{"compound": "Cs2SiGeH6", "space_group": "Pm", "method": "SCAN+rVV10", "electron effective mass [m_e]": 0.71}
{"compound": "ordered Cd₂Sn₀.₅Ge₀.₅O₄", "space_group": "C2/m", "method": "r2SCAN meta-GGA", "electron effective mass [m_e]": 0.20}
{"compound": "PdSr₂Se", "space_group": "R-3m", "method": "r2SCAN meta-GGA", "electron effective mass [m_e]": 0.21}
{"compound": "Sr3CaS2O2", "space_group": "P4/mmm", "method": "AM05", "electron effective mass [m_e]": 0.41}